Our DFT code (r2SCAN) predicts that aluminum-doped 4H-SiC with a doping concentration of 10^18 cm⁻³, grown at 1400 °C and anion share 1 (remark: an upper limit) has a log10 of the compensating charge density in e/cm³ of 12.

Our DFT code (r2SCAN) gives WS<sub>2</sub> (dopant: Nb, doping density: 10^20.6/cm³, growth: 850 °C at anion share 0.7) (remark: an upper limit) a log10 of the compensating charge density in e/cm³ of 12.

VASP (PBEsol with hybrid band edges) predicts that a solid solution of 38 mol% CuAlS<sub>2</sub> in CuGaS<sub>2</sub>, Zn-doped at a level of 10^15 cm⁻³, after growth at 740 °C with anion share 1 and Cu share 1 has a log10 of the compensating charge density in e/cm³ of 18.61 and a thermodynamic supersaturation of -1.31 eV.

VASP (PBEsol) predicts that SnS, doped with 10^18.63 cm⁻³ Na, grown at 300 °C with anion share 1 (remark: an upper limit) has a log10 of the compensating charge density in e/cm³ of 12.

VASP (PBEsol) predicts that CuAlO2, doped with 10^15 cm⁻³ Li, grown at 1100 °C with anion share 1 and copper share 0.5 has a log10 of the compensating charge density in e/cm³ of 16.72 and a thermodynamic supersaturation of -1.64 eV.

Our DFT code (r2SCAN) predicts that SiGe alloy (Ge fraction: 20%, dopant: Ga, doping level: 10^19.5/cm³, growth temperature: 800 °C) (remark: an upper limit) has a log10 of the compensating charge density in e/cm³ of 12.

Our DFT code (r2SCAN) predicts that 575 °C-grown Ge with 10^18.1/cm³ Ga doping (remark: an upper limit) has a log10 of the compensating charge density in e/cm³ of 12.

VASP (PBEsol with hybrid band edges) gives WS<sub>2</sub> (dopant: Sb, doping density: 10^15.7/cm³, growth: 775 °C at anion share 0.6) (remark: an upper limit) a log10 of the compensating charge density in e/cm³ of 12.

HSE (25% exact exchange, 33% in cubic BN) defect energies in mass action predicts that BAs, doped with 10^19.51 cm⁻³ Be, grown at 800 °C with anion share 1 (remark: an upper limit) has a log10 of the compensating charge density in e/cm³ of 12.

Our DFT code (r2SCAN) predicts that GaAs (dopant: Be, doping density: 10^17.6/cm³, growth: 600 °C at anion share 0.5) (remark: an upper limit) has a log10 of the compensating charge density in e/cm³ of 12.

HSE (33% exact exchange) defect energies with mass action predicts that CuGaSe<sub>2</sub>:Na ([Na] = 10^18 cm⁻³, growth temperature 575 °C, anion share 1, Cu share 1) has a log10 of the compensating charge density in e/cm³ of 15.61 and a thermodynamic supersaturation of 0.255 eV.

VASP (PBEsol with hybrid band edges) gives WSe<sub>2</sub> (dopant: Nb, doping density: 10^17.1/cm³, growth: 600 °C at anion share 0.3) (remark: an upper limit) a log10 of the compensating charge density in e/cm³ of 12.